Q: What does harmonic transition-state theory on r2SCAN+rVV10//rev-vdW-DF2 give for the reaction AlH(N(CH3)3)* → Al(N(CH3)3)* + H* on Al-terminated γ-TiAl(110) (remark: the same calculation in rev-vdW-DF2 missed its lab check on barriers; the slab's lower magnetic state isn't used)?
A: The log10 of the forward rate coefficient in s⁻¹ at 200 °C is 11.2, the log10 of the forward rate coefficient in s⁻¹ at 300 °C is 11.6, the log10 of the forward rate coefficient in s⁻¹ at 400 °C is 11.8 and the log10(k_rev/s⁻¹) at 300 °C, per site at unit coverages is 8.0.

Q: What does DD-PBE0 on r2SCAN geometries give for a single Li impurity in hydrogenated a-SiC with 42% H (charge +1, Fermi level at mid-gap, mean over cells' lowest sites) (remark: not checked against measurements; the glass is a bond-switching model; the glass settled further in some cells)?
A: The solution energy relative to an isolated Li atom is -1.52 eV.

Q: What does HSE06 on r2SCAN geometries give for an O atom (neighbours Ga at 1.79 Å (which has 4 O), Ga at 2.00 Å (5 O), In at 2.13 Å (5 O); 2.48 Å from the defect) at interstitial H (charge -1; as H on metal; nearest metals Ga at 1.8 Å, In at 2.0 Å, Ga at 2.8 Å, Ga at 3.0 Å and Ga at 3.2 Å) in non-crystalline In–Ga–Zn oxide with [In]:[Ga]:[Zn] = 2:3:1 (remark: such values missed their lab check; a learned potential made the glass; usually not the lowest form at this charge; the sign means little, as η is near 1)?
A: The ¹⁷O quadrupole coupling C_Q (eQV_zz/h) is -4.04 MHz and the EFG tensor asymmetry is 0.99.

Q: What does RPBE on r2SCAN geometries give for the (112) CTB in molybdenum (Mo) in Im-3m (under 2% compressive biaxial strain in the plane) (remark: not checked against measurements)?
A: The planar fault energy is 508 mJ/m².

Task: estimate the LAK on r2SCAN geometries result for an In atom (bonded to 6 O; 2.70 Å from the defect) at interstitial H (charge +1; as a hydroxyl; nearest metals Zn at 2.2 Å, Zn at 2.6 Å, In at 2.6 Å, In at 2.7 Å and In at 2.8 Å) in non-crystalline In–Ga–Zn oxide with [In]:[Ga]:[Zn] = 4:2:3 (remark: such values missed their lab check, which had only other elements; a learned potential made the glass).
Answer: QCC C_Q for In-115 -136 MHz

Q: What does r2SCAN + Landauer transport give for the (10-13)[1-210] symmetric tilt grain boundary in hcp Re (remark: this method missed its lab check)?
A: The resistance–area product (RA) is 0.544 fΩ m², the ⟨R⟩, average electron reflection probability is 43.0 % and the G/A (Landauer) is 0.7896 ×10¹⁵ S/m².

Q: What does r2SCAN+rVV10 give for H2 adsorbed on a full inhibitor layer of acetylacetone (enol) (bound by Hacac → C5H7O2* + ½ H2; 3.4 per nm²) on bare TiN(100) (1.78 nm² cell)?
A: The nearest-neighbor distance from the molecule's H to surface Ti is 2.12 angstrom and the Bader charge of the adsorbate is 0.00 e.

Q: What does rev-vdW-DF2 give for AlI4 on Al-terminated Al3Ti(110) (remark: this method missed its lab check; a pose with a barely broken bond is lower; some starts fell apart, so it may be short-lived)?
A: The energy of formation from Al(s), HI(g) and H2(g) is -5.66 eV.

Task: estimate the r2SCAN+rVV10 result for La-substituted Al0.75Sc0.25N in the layered hexagonal phase, kept flat, with La at 16.7% cation-site occupancy (clamped to the wurtzite phase's (0001) plane at -1% biaxial strain, one quasi-random Al28Sc12La8N48 cell).
Answer: average AIM (Bader) charge of Al 2.48 e, average AIM (Bader) charge of La 1.78 e, average AIM (Bader) charge of Sc 1.85 e and average AIM (Bader) charge of N -2.21 e

Q: What does one-shot HSE06 on r2SCAN+rVV10 orbitals and geometries give for free-standing TiO2 in the rutile structure (P42/mnm, (101) slab, thickness = 3 cation layers) (bare) (remark: not checked against measurements; one-shot gaps come out too wide in this compound; the k-mesh can miss a band edge)?
A: The electron affinity E_vac − E_C (bulk E_C, avg. of both faces) is 3.76 eV.

Task: estimate the r2SCAN+rVV10//rev-vdW-DF2 result for Cl transfer from Al(CH3CH(CH2)CH3)2Cl* to the Al/Rh-terminated RhAl(110) surface to give Al(CH3CH(CH2)CH3)2* and Cl* (remark: the same calculation in rev-vdW-DF2 missed its lab check).
Answer: apparent activation barrier, referenced to the gas-phase reactant -2.15 eV

Q: What does B2GP-PLYP-D3(BJ)//ωB97X-D3(BJ) give for the gas-phase dissociative ionization e⁻ + InMeI → InMe⁺ + I + 2 e⁻ (remark: not checked against measurements)?
A: The thermochemical threshold E_th(0 K) is 9.01 eV.